First-principles data

Calculations on NbAl (space group P63/mmc) with PBEsol yield an atomic volume of 16.9 Å³ per atom. With PBEsol, we obtain for MgInAlTe4 (space group I-4) (-2% uniaxial deformation along [100]) a lowest ω_opt(Γ) (< 0 if imaginary) of 50.35 1/cm, a mean electronic dielectric constant ε∞ of 8.682 and a n_avg (long-wavelength limit, mean over directions) of 2.947. Calculations on Ca3At4I2 (space group P-1) with r2SCAN+D3(BJ) (remark: doubtful) yield an effective mass of electrons of 0.71 m_0. Calculations on HfGe2Si3N8 (space group R-3m) with PBEsol (remark: doubtful) yield a static dielectric constant of 21.1. Calculations on WV4C5 (space group P-6m2) (using the WMo4C5 cell parameters) with HSE06 yield a net spin moment of 0.41 μB/atom. Calculations on Cs2CaMgI2Br4 (space group I4/mmm) with SG4 yield a computed band gap of 3.39 eV. With r2SCAN, we obtain for MoNb2TaC4 (space group Pmmm) a mass density of 9.642 g cm⁻³, an average nearest-neighbor distance of 2.213 Å, a lattice parameter a of 3.142 Å, a unit-cell parameter b of 4.452 Å, a unit-cell parameter c of 6.288 Å and a mean distance d_avg of the 6 nearest atoms from the Mo site of 2.229 Å. Calculations on N3Cl (space group Cmc21) (at 4 GPa) with HSE06+D3 yield a lattice parameter a of 5.316 Å, a unit-cell parameter b of 11.21 Å, a unit-cell parameter c of 3.855 Å, a mass density of 2.239 g cm⁻³, an average nearest-neighbor distance of 1.301 Å and a d_min(Cl–first shell) of 1.713 Å.